r2SCAN-D4//ωB97X-D3(BJ) predicts that the gas-phase dissociative electron attachment e⁻ + Nb(iPr)Cl4 → Nb(iPr)Cl3 + Cl⁻ (remark: not checked against measurements) has a thermodynamic threshold (T = 0 K) of -0.22 eV.

r2SCAN-D4//ωB97X-D3(BJ) predicts that the gas-phase dissociative ionization e⁻ + Sn(NMe2)3 → Sn(NMe2)2 + NMe2⁺ (rearranged) + 2 e⁻ (remark: not checked against measurements) has a thermodynamic threshold (T = 0 K) of 6.81 eV.

CCSD(T)//ωB97X-D3(BJ) gives the gas-phase ion-pair formation e⁻ + SeMe(tBu) → SeMe⁻ + tBu⁺ + e⁻ (remark: not checked against measurements) a thermodynamic threshold (T = 0 K) of 7.63 eV.

B2GP-PLYP-D3(BJ)//ωB97X-D3(BJ) gives the gas-phase dissociative ionization e⁻ + P(NHMe)3 → P(NHMe)2⁺ + NHMe + 2 e⁻ (remark: not checked against measurements) a thermodynamic threshold (T = 0 K) of 8.70 eV.

r2SCAN-D4//ωB97X-D3(BJ) gives the gas-phase dissociative electron attachment e⁻ + CrCpF → CrF⁻ + Cp (remark: not checked against measurements) a thermodynamic threshold (T = 0 K) of 2.32 eV.

PBE0-D3(BJ)//ωB97X-D3(BJ) gives the gas-phase dissociative ionization e⁻ + Ni(OH)(iPr-amd) → Ni(iPr-amd)⁺ + OH + 2 e⁻ (iPr-amd: N,N'-diisopropylacetamidinato) (remark: not checked against measurements) a thermodynamic threshold (T = 0 K) of 9.97 eV.

PBE0-D3(BJ)//ωB97X-D3(BJ) gives the gas-phase dissociative electron attachment e⁻ + SnCl3(hfac) → SnCl3 + hfac⁻ (hfac: hexafluoroacetylacetonato) (remark: not checked against measurements) a thermodynamic threshold (T = 0 K) of -1.07 eV.

CCSD(T)//ωB97X-D3(BJ) gives the gas-phase dissociative electron attachment e⁻ + Y(NH2)(NMe2)2 → Y(NMe2)2 + NH2⁻ (remark: not checked against measurements) a thermodynamic threshold (T = 0 K) of 3.42 eV.

r2SCAN-D4//ωB97X-D3(BJ) predicts that the gas-phase dissociative electron attachment e⁻ + LaPhCl2 → LaPhCl⁻ (rearranged) + Cl (remark: not checked against measurements) has a thermodynamic threshold (T = 0 K) of 4.36 eV.

PBE0-D3(BJ)//ωB97X-D3(BJ) gives the gas-phase dissociative electron attachment e⁻ + Co(CO)2(NO)(thf) → Co(CO)2(thf) + NO⁻ (thf: tetrahydrofuran) (remark: not checked against measurements) a thermodynamic threshold (T = 0 K) of 1.69 eV.

B2GP-PLYP-D3(BJ)//ωB97X-D3(BJ) predicts that the gas-phase dissociative ionization e⁻ + Co(CO)2(NO)(NMe3) → Co(CO)(NO)(NMe3)⁺ + CO + 2 e⁻ (remark: not checked against measurements) has a thermodynamic threshold (T = 0 K) of 8.07 eV.

ωB97M-V//ωB97X-D3(BJ) predicts that the gas-phase dissociative electron attachment e⁻ + MnCp(CO)2(OH2) → MnCp(CO)2⁻ + H2O (remark: not checked against measurements; the double hybrid and the other functionals disagree) has a thermodynamic threshold (T = 0 K) of -0.65 eV.